formula; space group; functional; ΔHf [eV atom⁻¹]
Ba2SrAg3O6; P4/mmm; r2SCAN; -1.57